Simulation summary

glassy InGaZnO4, Ga atom (bonded to 4 O; 3.50 Å from the defect) at interstitial H (charge -1; as H on metal; nearest metals Ga at 1.6 Å, In at 2.1 Å, In at 2.7 Å, Zn at 3.3 Å and In at 3.4 Å) by LAK on r2SCAN geometries (remark: such values missed their lab check; a learned potential made the glass; usually not the lowest form at this charge) => ⁷¹Ga NMR quadrupolar coupling parameter C_Q 29.3 MHz